Calculated properties

breakdown of CH3CC already adsorbed on ruthenium (0001) into CH3C* and adsorbed C / harmonic transition-state theory on RPBE//rev-vdW-DF2 / base-10 logarithm of the forward reaction rate constant in s⁻¹ at 200 °C 3.0 / base-10 logarithm of the forward reaction rate constant in s⁻¹ at 300 °C 4.7 / base-10 logarithm of the forward reaction rate constant in s⁻¹ at 400 °C 5.9 / base-10 logarithm of the per-site reverse rate constant in s⁻¹ at 300 °C and unit coverages 1.8
the reaction CH2C(O)O* → CHC(O)O* + H* on Mo(321) / harmonic transition-state theory on RPBE//rev-vdW-DF2 / base-10 logarithm of the forward reaction rate constant in s⁻¹ at 200 °C 7.8 / base-10 logarithm of the forward reaction rate constant in s⁻¹ at 300 °C 8.8 / base-10 logarithm of the forward reaction rate constant in s⁻¹ at 400 °C 9.5 / base-10 logarithm of the per-site reverse rate constant in s⁻¹ at 300 °C and unit coverages 4.0